Simulation summary

We ran DFT-LDA on Ir2Rh in P-3m1 and found that its near-Fermi-level density of states (DOS, window half-width ≈ 0.2 eV) is 1.022 states/eV per atom and its average Fermi velocity is 6.169 10⁵ m/s.
When Cu3Ge in P6_3/mmc is calculated with LDA (VWN), the near-Fermi-level density of states (DOS, window half-width ≈ 0.2 eV) is 0.278 states/eV per atom.
We ran r2SCAN meta-GGA on the (001) surface of CoCu2Al8 in C2/m (14.9 Å film) and found that its near-Fermi-level density of states (DOS, window half-width ≈ 0.2 eV) is 0.323 states/eV per atom.
When Mg5NiZn4 (110) in P4/mmm (4.5 Å film) is calculated with DFT (PBEsol) (remark: doubtful), the near-Fermi-level density of states (DOS, window half-width ≈ 0.2 eV) is 0.453 states/eV per atom.
When FeGeHf (100) in I4/mmm (3.7 Å film) is calculated with DFT (PBEsol), the near-Fermi-level density of states (DOS, window half-width ≈ 0.2 eV) is 1.049 states/eV per atom, the spin polarisation in the vicinity of the Fermi level is -9.65 % and the maximum spin magnetic moment on a single atom is 1.530 μB.
We ran DFT-LDA on the (110) surface of IrIn2 in Fm-3m (6.7 Å film) (remark: doubtful) and found that its near-Fermi-level density of states (DOS, window half-width ≈ 0.2 eV) is 0.500 states/eV per atom.
We ran HSE06 hybrid DFT on MoTa3 (110) in Fm-3m (4.6 Å film) and found that its near-Fermi-level density of states (DOS, window half-width ≈ 0.2 eV) is 0.924 states/eV per atom.
We ran DFT-LDA on Co2HfSc (110) in P4/mmm (8.8 Å film) and found that its near-Fermi-level density of states (DOS, window half-width ≈ 0.2 eV) is 0.761 states/eV per atom and its maximum spin magnetic moment on a single atom is 0.002 μB.
When MgN6Sc5 (010) in C2/m (14.2 Å film) is calculated with r2SCAN+rVV10, the near-Fermi-level density of states (DOS, window half-width ≈ 0.2 eV) is 0.327 states/eV per atom.
We ran HSE06 hybrid DFT on Ge4Rh (10-10) in P3_121 (8.9 Å film) and found that its near-Fermi-level density of states (DOS, window half-width ≈ 0.2 eV) is 0.235 states/eV per atom.
We ran DFT (PBEsol) on RhTi3Zn2 (110) in P4mm (6.6 Å film) and found that its near-Fermi-level density of states (DOS, window half-width ≈ 0.2 eV) is 1.232 states/eV per atom.
We ran MS-PBEl on AlCoTi (110) in Cmcm (10.9 Å film) and found that its near-Fermi-level density of states (DOS, window half-width ≈ 0.2 eV) is 0.853 states/eV per atom.
When the (100) surface of CoPdNi in C2/m (21.3 Å film) is calculated with r2SCAN+rVV10, the near-Fermi-level density of states (DOS, window half-width ≈ 0.2 eV) is 0.829 states/eV per atom, the spin polarisation in the vicinity of the Fermi level is -68.14 % and the maximum spin magnetic moment on a single atom is 2.147 μB.
We ran r2SCAN meta-GGA on D1a Ni4W and found that its near-Fermi-level density of states (DOS, window half-width ≈ 0.2 eV) is 0.875 states/eV per atom.
When the (010) surface of Ca2Ir2InSn3 in Cm (6.5 Å film) is calculated with DFT-LDA (remark: doubtful), the near-Fermi-level density of states (DOS, window half-width ≈ 0.2 eV) is 0.725 states/eV per atom.
When the (11-20) surface of InTeS2 in R-3m (5.7 Å film) is calculated with r2SCAN meta-GGA (remark: doubtful: the k-mesh, or the interpolation on it, may be too coarse), the near-Fermi-level density of states (DOS, window half-width ≈ 0.2 eV) is 0.282 states/eV per atom.
We ran r2SCAN+D3(BJ) on AgCu5 (010) in Amm2 (7.9 Å film) and found that its near-Fermi-level density of states (DOS, window half-width ≈ 0.2 eV) is 0.335 states/eV per atom.
We ran DFT (PBEsol) on the (11-20) surface of LaGa2Si2 in P-3m1 (12.8 Å film) and found that its near-Fermi-level density of states (DOS, window half-width ≈ 0.2 eV) is 0.496 states/eV per atom.
We ran DFT (PBEsol) on Hf3Co2Cu in P4/mmm and found that its near-Fermi-level density of states (DOS, window half-width ≈ 0.2 eV) is 0.837 states/eV per atom, its G_VRH is 55.99 GPa, its Young's modulus (Voigt–Reuss–Hill average) is 150.9 GPa, its elastic tensor component C11 is 250.4 GPa, its elastic tensor component C12 is 129.2 GPa and its elastic tensor component C13 is 122.1 GPa.
We ran rev-vdW-DF2 on MgLaPd in P-62m and found that its near-Fermi-level density of states (DOS, window half-width ≈ 0.2 eV) is 0.678 states/eV per atom.
We ran HSEsol+SOC on a (100)-oriented film of NSb2Sr4 (about 10 Å thick (on the ordered crystal's own axes), with As for the outermost Sb) and found that its near-Fermi-level density of states (DOS, window half-width ≈ 0.2 eV) is 0.819 states/eV per atom.
We ran OFR2 on RhZnSn in F-43m and found that its near-Fermi-level density of states (DOS, window half-width ≈ 0.2 eV) is 0.508 states/eV per atom and its average Fermi velocity is 8.267 10⁵ m/s.
When W2Al in P-3m1 is calculated with MS-PBEl, the near-Fermi-level density of states (DOS, window half-width ≈ 0.2 eV) is 0.493 states/eV per atom and the average Fermi velocity is 5.944 10⁵ m/s.
When AuInNi2 (100) in I-4m2 (7.6 Å film) is calculated with DFT (PBEsol), the near-Fermi-level density of states (DOS, window half-width ≈ 0.2 eV) is 0.853 states/eV per atom.